First-principles data

According to r²SCAN+rVV10, ZrBr2Cl2 [Cmmm] has a ρ of 3.71 g/cm³, an energy above the lowest-energy combination of other phases of 64 meV/atom and a cohesive energy (E_coh) of 4.12 eV/atom.
At the PBEsol level, CaCeSi4 [P6/mmm] shows an electrical resistivity of a square nanowire 8 nm wide at 300 K of 35.8 μΩ-cm.
According to a calculation of effective masses (r²SCAN on HSE06's structure, without spin-orbit coupling), ZnSnGeO5 [C2/c] has an average effective mass of holes of 2.39 m_e, an electron density-of-states effective mass of 0.29 m_e, an electron effective mass in the lightest direction of 0.28 m_e, a maximum directional electron effective mass of 0.30 m_e, an energy of the next band above the CBM at the same k-point, relative to the CBM of 3.78 eV and a m*_DOS,h of 3.31 m_e.
At the HSE06 level, boron oxide-I (remark: without LO-TO splitting) shows a highest optical phonon frequency at Γ of 1511 cm-1.
According to an optimally tuned hybrid with spin-orbit coupling, K3TaSe2S2 [Fmm2] has a calculated E_gap of 4.1 eV.
At the PBEsol level, YPt2In [P6_3/mmc] shows an electrical resistivity of a square nanowire 8 nm wide at 300 K of 33.1 μΩ-cm.
At the r2SCAN level, LiIrZn2 [Fm-3m] shows an atomic volume of 13 Å3/atom.
According to r2SCAN, SnTa2O6 [P-31m] has an electron band mass of 1.02 m_e.
According to r2SCAN, KAg3Se2 [P-3m1] has a formation energy per atom of -0.5 eV/atom.
At the r2SCAN level, ScPtP [Pnma] shows a formation energy per atom of -1.4 eV/atom.
At the r2SCAN level, K3TlF4 [Fmm2] shows a net spin moment of 0.0 μB per atom.
According to PBEsol, for the best-conducting or the mean polarisation, KCu2S2 [I4/mmm] (wavelength: 1064, thickness: 10) has an energy of the lowest-lying plasmon mode for the most conducting or the mean polarization of 1.42 eV.
At the HSE06 level, Th2GeN2Te2 [R-3m] shows a calculated minimum direct band gap of 1.80 eV and a calculated band-gap energy (incl. SOC) of 1.40 eV.
According to r²SCAN+rVV10, CaLa2S4 (calcium lanthanum sulfide) [Cc] has a formation energy per atom of -2.5 eV/atom.
At the r2SCAN level, PbDyCuS3 [Pnma] (remark: 4f moments left out) shows a net spin moment of 0.0 μB per atom.
At the r²SCAN, averaged at 300 K level, AlPS4 [P-42c] shows an average effective mass of holes of 1.97 m_e.